First-principles data

Calculations on PaVO$_5$ (No. 57) with r2SCAN+rVV10 yield a bulk modulus of 158 GPa.

With r2SCAN+rVV10, we obtain for MgInGaTe$_4$ (No. 82) a ΔH$_f$ of -0.59 eV atom⁻¹.

With harmonic phonons in HSE06 (as a correction to r2SCAN's), we obtain for willemite-type Zn$_2$GeO$_4$ a first moment of the normalized HSE06 phonon DOS of 370 cm^-1, a ZPE (HSE06) of 68.7 meV/atom, a minimum phonon frequency over cell-doubling q-points from HSE06 (negative values denote imaginary frequencies) of 38 cm^-1, an upper limit of the phonon spectrum calculated with HSE06 of 819 cm^-1, an rms vibrational amplitude of oxygen along a single axis at 0 K with the HSE06 hybrid functional of 0.0587 Å and an average O force constant calculated with the HSE06 hybrid functional of 268 N/m.

Calculations on ZrTiCo (No. 62) with r2SCAN yield a width of the energy window where the principal components of Re ε differ in sign of 0.00 eV, a chroma of 1, a L* of 79, a redness (a*) of 0.00, a b* of -1 and a minimum plasma frequency over polarization directions of 2.54 eV.

Calculations on the (031) facet of Nb$_7$Mo$_2$ (No. 71) with r2SCAN yield a work function Φ of 4.54 eV.

Calculations on Sc$_3$ZnGa$_3$ (No. 63) with r2SCAN yield a lowest principal value of ρ$_e$-ph at 300 K from the r2SCAN functional of 45.21 μΩ cm, a resistivity ratio of the least conductive to the most conductive direction at the r2SCAN level of 2.46, a ρ$_{ph}$(77 K) from Ziman's resistivity formula of 12.30 μΩ cm, a phonon-limited temperature coefficient of resistivity α (r2SCAN, 300 K) of 0.358 % per K, a Drude relaxation time at 300 K (r2SCAN) of 8.2 fs and a r2SCAN plasma frequency of 2.88 eV.

Calculations on Sr$_2$O(CN$_2$) (No. 15) with rev-vdW-DF2 yield a ρ$_{calc}$ of 3.97 g/cm^3 and an energy relative to competing phases of 58 meV/atom.

Calculations on VCoB$_3$ (No. 63) with r2SCAN yield a ρ$_{calc}$ of 6.14 g/cm^3, an energy relative to competing phases of -4 meV/atom, an energy of cohesion of 6.19 eV atom⁻¹ and a D(E$_F$) of 0.34 per eV per atom.

Calculations on CaZnSi$_2$O$_6$ clinopyroxene with r2SCAN (remark: without LO-TO splitting) yield an ω$_{max}$(Γ) of 1051 cm^-1.

With r2SCAN, we obtain for ErNiAl$_4$ (No. 63) (remark: 4f levels left out) a calculated band gap of 0.00 eV.

With r2SCAN, we obtain for TaOs2 (Cmcm) a ΔH$_f$ of -0.05 eV atom⁻¹.

Calculations on Sc$_3$Ir$_2$ (No. 164) with r2SCAN+rVV10 yield a ρ$_{calc}$ of 8.93 g/cm^3, an energy relative to competing phases of 49 meV/atom, an energy of cohesion of 6.46 eV atom⁻¹ and a D(E$_F$) of 0.68 per eV per atom.

With an independent-particle absorption spectrum (r2SCAN, shifted to HSE06's gap), we obtain for Y$_3$GaO$_6$ (No. 36) a calculated optical absorption edge minus bandgap of 0.25 eV, a Δn at 589 nm of 0.034 and a real part of the complex refractive index at 589 nm of 1.93.

Calculations on Ag$_2$ZnSiTe$_4$ (No. 82) with HSE06 yield a lattice thermal conductivity along the most conductive direction at 300 K from the Boltzmann transport equation with HSE06 of 1.41 W/(m·K).

With r2SCAN with the coupling to phonons, we obtain for Zr2AlSi (Amm2) a Sommerfeld constant γ from r2SCAN of 5.55 mJ/(mol K²).

With DD-r2SCANH, we obtain for LiSmTe$_2$ (No. 166) (remark: 4f levels left out) a calculated band gap of 1.78 eV.

With an independent-particle absorption spectrum (r2SCAN, shifted to HSE06's gap), we obtain for CuInSeS (No. 24) (gap: HSE06, wavelength: 1310, thickness: 500) a calculated optical absorption edge minus bandgap of 0.04 eV, a real part of the complex refractive index at 1310 nm of 2.98 and a Δn at 1310 nm of 0.058.

Calculations on Ba$_2$ZnSi$_3$ (No. 69) with r2SCAN, from the optical spectrum yield a free-carrier plasma frequency ω$_p$ of 2.69 eV.

Calculations on Tl$_2$CdSnS$_4$ (No. 121) with HSE06 yield a smallest HSE06 direct gap between the first and second conduction bands near the band edge (up to 5 eV) of 1.71 eV.

With r2SCAN+DMFT at 600 K with a fixed double counting, we obtain for V$_7$Ir (No. 229) (remark: with mostly assumed scattering) a κ$_{el}$ (DMFT, PM phase, T = 600 K) of 67.8 W/(m·K).

With HSE06, we obtain for NaBC (No. 194) a ΔH$_f$ of -0.04 eV atom⁻¹.

With HSE06, we obtain for CuMg$_2$InSe$_4$ (No. 31) a calculated band gap of 1.94 eV.

Calculations on RhTe$_6$Br$_3$ (No. 167) with r2SCAN+rVV10 yield a κ$_L$ along the highest-κ direction at 300 K (r2SCAN, BTE) of 2.00 W/(m·K).

With strained cells' stresses (r2SCAN+rVV10), we obtain for PbBi$_2$S$_4$ (No. 62) an input longitudinal modulus for the AMSET calculation of 63 GPa.